r2SCAN-L gives InHCl (I4/mmm) (under an applied pressure of 4 GPa) an atomic volume of 20 Å^3/atom.